First-principles data

Calculations on the reaction O-SiI3* + NH3 → O-SiI2(NH2)* + HI (co-reactant's ligand exchange; following O-H* + SiI4 → O-SiI3* + HI; the grafted Si is bonded to one O of the surface) on α-cristobalite SiO2(101) at a hydroxyl coverage of 4.9 nm⁻² (one OH per silanol Si) (1.63 nm² cell) with r2SCAN+rVV10 (remark: not checked against measurements) yield an E_ads before reaction (negative = bound) of -0.75 eV, a reaction energy from separated reactants to separated products of -0.10 eV, a ΔE_rxn (separated reactants → separated products, best site found) of -0.19 eV, a net energy change for adsorption plus surface reaction, starting from separated reactants and excluding product desorption of -0.50 eV and an energy change on desorption of the product molecule (adsorbed → gas) of 0.40 eV.
With RPBE//r2SCAN+rVV10, we obtain for the etch step (*Ge)2(*SiH)Ge• + COF2(g) → (*Ge)2(*SiH)GeF + COF(g) (the dangling bond taking F from COF2) on dimerized Si0.5Ge0.5(100)-(2×1) with all dimer atoms singly capped by hydrogen (1.22 nm² cell) (remark: not checked against measurements; one random arrangement of the alloy) an E_ads of the reactant (negative if bound) of 0.18 eV, a reaction energy from separated reactants to separated products of 0.44 eV, an energy of reaction from infinitely separated reactants to surface-bound products prior to desorption of 0.64 eV and an energy required to desorb the volatile reaction product of -0.20 eV.
With RPBE//r2SCAN+rVV10, we obtain for the etch step *Al + *NH2 + HF(g) → *Al-F + NH3(g) (HF turning NH2 into NH3; once the site has reacted with 1 HF) on AlN(10-10) with each topmost Al capped by one OH and each topmost N by one H (0.93 nm² cell) (remark: not checked against measurements; the surface is metastable, as it has a lower form) an E_ads of the reactant (negative if bound) of -0.36 eV, a reaction energy from separated reactants to separated products of -1.53 eV and a reaction energy ΔE at the most favourable site found (isolated reactants to isolated products) of -1.53 eV.
With RPBE//r2SCAN+rVV10, we obtain for the reaction Ni(CO)4 → Ni(CO)3* + CO* (dissociative adsorption) on clean aluminum (111) surface (1.10 nm² cell) (remark: not checked against measurements) a reactant adsorption energy (negative if bound) of 0.79 eV, an energy of the product relative to the separated reactants of 0.23 eV and an E_rxn at the most stable site found (product vs. separated reactants) of 0.18 eV.
Calculations on the reaction P(SiH3)3(g) → P(SiH3)2* + SiH3* (dissociative adsorption) at the two atoms of one dimer (bare Si and bare Si) on 2×1-reconstructed Si(001) with all other surface sites terminated by Cl (2.36 nm² cell) with rev-vdW-DF2//r2SCAN+rVV10 (remark: not checked against measurements) yield an E_ads before reaction (negative = bound) of -1.36 eV and an energy of reaction from isolated reactants to product of -2.12 eV.
With r2SCAN+rVV10, we obtain for the etch step (*N)2(*NH)Hf(NH2) + HF(g) → (*N)2(*NH)HfF + NH3(g) (HF replacing NH2; Hf in place of the reacting Si atom; the site also has a dative bond to *NH) on β-Si3N4(0001) with a mixed termination of 6.0 NH2 nm⁻² and 6.0 NH nm⁻² (1.50 nm² cell) (remark: not checked against measurements; a proton is already shared or passed in the adsorbed state) an E_ads of the reactant (negative if bound) of -1.13 eV.
Calculations on the etch step *ZrF4 + HCl(g) → *ZrF4-Cl + H (on 1 O), where Cl is shared with Zr (HCl splitting its H-Cl bond) on fluorinated monoclinic-phase ZrO2(-111), surface F density 18.0 nm⁻² (at a site with one Zr that starts bonded to O at 1.97, O at 1.99, O at 2.24, F at 2.02, F at 2.07, F at 2.16 and F at 2.36 Å, 1.33 nm² cell) with HSE06-D3(BJ)//r2SCAN+rVV10 (remark: not checked against measurements; the surface is metastable, as it has a lower form) yield an E_ads of the reactant (negative if bound) of -0.45 eV.
With HSE06-D3(BJ)//r2SCAN+rVV10, we obtain for the etch step (*Ge)GeH(OH)2 + H2O(g) → *GeH + GeH(OH)3(g) (H2O breaking the last Ge-Ge back bond) on slab of Ge(111) whose top-layer atoms are each capped with one H (1.25 nm² cell) (remark: not checked against measurements) an E_ads of the reactant (negative if bound) of -0.42 eV, a reaction energy from separated reactants to separated products of 0.46 eV, an energy of reaction from infinitely separated reactants to surface-bound products prior to desorption of 0.16 eV and an energy required to desorb the volatile reaction product of 0.30 eV.
Calculations on the reaction O-SnI3* + H2O → O-SnI2(OH)* + HI (co-reactant's ligand exchange; following O-H* + SnI4 → O-SnI3* + HI; the grafted Sn is bonded to two O of the surface; one surface proton has also moved) on hydroxylated ZnO (wurtzite) (0001), 5.6 bridging OH/nm^2 (1.08 nm² cell) with r2SCAN+rVV10 (remark: not checked against measurements; the polar slab has an unscreened field) yield a reactant adsorption energy (negative if bound) of -1.37 eV and a reaction energy ΔE, separated reactants → separated products, at the most favorable site found of 0.96 eV.
Calculations on the reaction AlCH3(g) + H* → AlH(CH3)* (insertion in a surface bond) at a surface N atom on InN(000-1) with adsorbed H (H on three top atoms in four, 1.30 nm² cell) with r2SCAN+rVV10 (remark: not checked against measurements) yield a reactant adsorption energy (negative if bound) of -2.81 eV and an energy of the product relative to the separated reactants of -2.95 eV.
With HSE06-D3(BJ)//r2SCAN+rVV10, we obtain for the ligand transfer Cl* + SiI(CH3)3 → I* + SiCl(CH3)3, which hands I to a top Hf atom (originally bonded to 4 O and 3 Cl) on chlorinated monoclinic HfO2(-111), with 9.2 Cl per nm² (1.31 nm² cell) (remark: not checked against measurements; includes the strain of a crowded layer) a reactant adsorption energy before reaction (negative means binding) of -0.60 eV.
Calculations on the ligand transfer F* + B(NMe2)3 → NMe2* + BF(NMe2)2, which hands NMe2 to a top Ga atom (originally bonded to 3 F and 2 O) on fluorine-passivated β-Ga2O3(010) with 11.6 fluorine atoms per nm² (1.37 nm² cell) with HSE06-D3(BJ)//r2SCAN+rVV10 (remark: not checked against measurements; the surface is metastable, as it has a lower form) yield a reactant adsorption energy before reaction (negative means binding) of -1.22 eV, a reaction energy from the separated reactants to the separated products of -1.18 eV, an energy change from the separated reactants to the products as adsorbed, desorption not included of -1.76 eV and an energy of the desorbed gaseous product relative to its adsorbed state of 0.58 eV.
Calculations on the reaction N2H4 → NH2* + NH2* (dissociative adsorption) on clean copper (100) surface (1.01 nm² cell) with r2SCAN+rVV10 (remark: not checked against measurements) yield a reactant adsorption energy (negative if bound) of -1.22 eV and an energy of the product relative to the separated reactants of -2.81 eV.
Calculations on the reaction Fe(CO)5 → Fe(CO)4* + CO (neutral ligand's displacement) on hydroxyl-terminated α-Al2O3(0001), 15.3 bridging OH per nm² (1.37 nm² cell) with HSE06-D3(BJ)//r2SCAN+rVV10 (remark: not checked against measurements) yield a reactant adsorption energy (negative if bound) of -0.69 eV, a reaction energy from separated reactants to separated products of 0.53 eV, an E_rxn with the gaseous product still adsorbed, relative to the separated reactants of 0.27 eV and an energy needed to release the adsorbed product into the gas phase of 0.26 eV.
With RPBE//r2SCAN+rVV10, we obtain for the reaction Ga(C2H5)3(g) → Ga(C2H5)2* + C2H5* (dissociative adsorption; Ga(C2H5)2 goes to the Sb atom and C2H5 to the Al atom) at two bonded surface atoms (bare Al and bare Sb) on adsorbate-free AlSb(110) (1.61 nm² cell) (remark: not checked against measurements) a reactant adsorption energy (negative if bound) of 0.24 eV and an energy of the product relative to the separated reactants of -0.46 eV.
Calculations on the ligand transfer Cl* + Hacac → acac* + HCl, which hands acac to a top Ga atom (originally bonded to 3 N and 2 Cl) on GaN(0001) at θ(Cl) = 0.75 ML with respect to top-layer Ga (1.05 nm² cell) with ωB97M-V//r2SCAN+rVV10 (remark: not checked against measurements; the polar slab has an unscreened field) yield a reactant adsorption energy before reaction (negative means binding) of -0.50 eV.